At the r2SCAN level, FeCo7 (R-3m) shows an enthalpy of formation of -0.05 eV per atom.
At the r2SCAN+rVV10 level, C22H20N2O3 (P1) shows an enthalpy of formation of -0.04 eV per atom.
According to r2SCAN+rVV10, RbNa2LaBr6 (R3) has an enthalpy of formation of -2.00 eV per atom.
According to r2SCAN, Ca2Ni4Sb3As (P-4m2) has an enthalpy of formation of -0.57 eV per atom.
According to r2SCAN, Zr3ZnN (Cmcm) has an enthalpy of formation of -1.01 eV per atom.
At the r2SCAN level, Nb2CuIn (P4/mmm) shows an enthalpy of formation of -0.01 eV per atom.
At the r2SCAN level, Ti4Fe (I4/mmm) shows an enthalpy of formation of -0.03 eV per atom.
At the r2SCAN level, Mn2Pd3Ag (P4/mmm) shows an enthalpy of formation of -0.41 eV per atom.